First-principles data

## lithium zirconium sulfide (Li₄Zr₃S₈) in P4₁32
r²SCAN results
theoretical band gap: 1.86 eV

## Ca-Al compound Ca₅Al₉ in R3̄m
r²SCAN results
mass per unit volume: 2.34 g cm⁻³
energy above the lowest-energy combination of other phases: 11 meV per atom
cohesive energy E_c: 3.39 eV/atom
Fermi-level density of states: 0.45 per eV per atom

## hafnium tantalum carbide (HfTa₂C) in Cmmm, (041) slab
r2SCAN+rVV10 results
WF: 3.34 eV

## hafnium telluride (Hf₃Te₂) in P3̄m1
optB86b-vdW results
net magnetic moment μ: 0.00 μB per atom

## ε1-copper germanide
GGA-PBEsol results
net magnetic moment μ: 0.00 μB per atom

## In3AlN4 in Pmn21
DD-RSH-CAM with spin-orbit coupling results
theoretical DD-RSH-CAM minimum direct gap minus fundamental gap: 0.00 eV

## Fe-Pt compound FePt₂ in I4/mmm
r²SCAN results
elongation of the Wulff shape: 1
degree of flatness of the equilibrium particle shape: 1.27
Wulff area ratio A_{hkl}/A_total for the dominant form: 48 %
surface energy weighted by Wulff facet area fractions: 1.88 J/m^2
E_form (5 nm NP): -0.090 eV/atom
ECS sphericity: 0.93

## TlV₂SbO₈ in Pnma
HSE results
remark: without LO-TO splitting
highest phonon wavenumber at q = 0 (without LO–TO splitting): 1075 cm-1

## C40 NbSi2 in P6222, (11-22) surface
LDA results
WF: 4.68 eV
experiment: NbSi2 (P6222): work function 4.19 eV (298 K)

## Ti-Mn-Al compound TiMn₂Al₅ in I4/mmm, (100) slab, slab: large
r²SCAN results
S adsorption energy (r2SCAN): -2.53 eV

## AgAlSeS in Cc
r2SCAN+rVV10 results
modulus of rigidity: 18 GPa
elastic modulus (E): 48 GPa

## CuAl₃As₂Se₂ (001) in P4̄m2
r²SCAN results
valence band maximum below the vacuum level: 6.00 eV

## Zr3Zn in I4/mmm
GGA-PBEsol results
modulus of rigidity: 39 GPa
elastic modulus (E): 105 GPa

## rubidium metatitanate in Cmce
r²SCAN results
atomic volume: 19.9 Å³/atom

## 3R-niobium disulfide
r2SCAN+rVV10 results
mass per unit volume: 4.40 g cm⁻³
energy above the lowest-energy combination of other phases: 0 meV per atom
experiment: density 4.4 g/cm³ (rhombohedral, 298 K)

## BaRh2Si9 in C2/c
r²SCAN results
formation energy from the elements: -0.39 eV/atom

## lutetium magnesium chromium sulfide (LuMg₂Cr₃S₈) in R3̄m
r²SCAN results
atomic volume: 20.0 Å³/atom

## orthorhombic copper cadmium germanium sulfide
the study of doping limits (r2SCAN, against HSE06's band edges) results
n-type doping limit (E_CBM − E_F): 0.61 eV
E_pin(p-type) − E_VBM: 0.17 eV
lower of the two doping limits, each measured into the gap from its band edge: 0.17 eV

## platinum germanide (Pt₂Ge₃) in Pnma, (301) slab
r²SCAN results
surface energy per unit area: 1.14 J/m^2

## Hf₃GeN in Cmcm, interstitial S (Sᵢ)
r²SCAN results
remark: with one N atom pushed out of its site
ΔV_rel(S_i): 22.2 Å3

## Hf₃C₂O in C2/m, interstitial P (Pᵢ)
r²SCAN results
remark: with one O atom pushed out of its site
ΔV_rel(P_i): 22.4 Å3

## Nb₂₀Ge₁₄C in P3̄1m
r²SCAN results
mass per unit volume: 8.39 g cm⁻³
cohesive energy E_c: 5.95 eV/atom
Fermi-level density of states: 0.509 per eV per atom

## titanium tantalum nitride (Ti₃Ta₃N) in Fd3̄m
r²SCAN results
atomic volume: 15.7 Å³/atom

## CaAlSiH in P3m1
r²SCAN results
formation energy from the elements: -0.47 eV/atom

## Ti2Ni21B6 in Fm-3m, (111) surface, another cut
r²SCAN results
WF: 4.93 eV

## Ra₃SiO in Pnma
HSE results
theoretical band gap: 0.79 eV

## Pt5Ge2 in P4/mmm
r²SCAN results
compression modulus: 216 GPa

## cadmium zinc telluride (CdZn₂Te₃) in Cc, face: (0 1 0), atoms: as cut
a search for surface states (r2SCAN+rVV10) results
theoretical band gap at the surface: 1.27 eV

## La-In compound LaIn₅ in Cmmm
r2SCAN+rVV10 results
compression modulus: 55 GPa

## MgHgCd2Se4 in I-42m, (001) surface
r²SCAN results
surface energy per unit area: 0.48 J/m^2

## barium arsenate in R3̄m
the study of doping limits (r2SCAN, against HSE06's band edges) results
n-type doping limit (E_CBM − E_F): 1.46 eV
E_pin(p-type) − E_VBM: 1.38 eV

## HeBa₃In₂O₆ in I4/mmm
HSE results
theoretical band gap: 3.31 eV